formula  space group  case  functional  cell length a [Å]  unit cell dimension c [Å]  ρ [g cm⁻³]  mean NN distance [Å]  d_min(C–first shell) [Å]  maximum first-shell bond length around carbon [Å]
tetragonal C1 Ge2 Si2 Sn1  I-4m2  -1.6% (001) biaxial strain  GGA-PBEsol  3.622  17.03  4.938  2.231  2.042  2.042